Simulation summary

At the r2SCAN level, CaNi4SbP2 (space group P4/mmm) shows an average partial charge on calcium by Bader partitioning of 1.38 e, an average partial charge on nickel by Bader partitioning of -0.04 e, an average partial charge on antimony by Bader partitioning of 0.11 e and an average partial charge on phosphorus by Bader partitioning of -0.66 e. According to r2SCAN+rVV10, Tl5Se2Cl (space group P4/ncc) has an average partial charge on thallium by Bader partitioning of 0.50 e, an average partial charge on selenium by Bader partitioning of -0.89 e and an average partial charge on chlorine by Bader partitioning of -0.73 e. At the r2SCAN+rVV10 level, La$_4$TcCl$_5$ (space group C2/m) shows an average partial charge on lanthanum by Bader partitioning of 1.49 e, an average partial charge on technetium by Bader partitioning of -1.95 e and an average partial charge on chlorine by Bader partitioning of -0.80 e. At the r2SCAN level, ZnIn6Sn2 (space group C2/m) shows an average partial charge on zinc by Bader partitioning of -0.02 e, an average partial charge on indium by Bader partitioning of 0.05 e and an average partial charge on tin by Bader partitioning of -0.15 e. According to r2SCAN, La$_3$Ru$_2$B$_2$N$_3$ (space group I4/mmm) has an average partial charge on lanthanum by Bader partitioning of 1.77 e, an average partial charge on ruthenium by Bader partitioning of -0.30 e, an average partial charge on boron by Bader partitioning of 0.58 e and an average partial charge on nitrogen by Bader partitioning of -1.95 e. According to r2SCAN+rVV10, C$_9$H$_8$MgN$_2$O$_6$ (space group Cc) has an average partial charge on nitrogen by Bader partitioning of -1.35 e, an average partial charge on hydrogen by Bader partitioning of 0.43 e, an average partial charge on magnesium by Bader partitioning of 1.78 e, an average partial charge on carbon by Bader partitioning of 0.60 e and an average partial charge on oxygen by Bader partitioning of -1.31 e. At the r2SCAN level, La$_8$Ir$_3$Pt$_2$ (space group P$\bar{1}$) shows an average partial charge on lanthanum by Bader partitioning of 1.26 e, an average partial charge on iridium by Bader partitioning of -2.01 e and an average partial charge on platinum by Bader partitioning of -2.03 e. At the r2SCAN+U+rVV10 level, Cs$_2$KMoBr$_6$ (space group Fm$\bar{3}$m) shows an average partial charge on cesium by Bader partitioning of 0.88 e, an average partial charge on potassium by Bader partitioning of 0.82 e, an average partial charge on molybdenum by Bader partitioning of 1.57 e and an average partial charge on bromine by Bader partitioning of -0.69 e.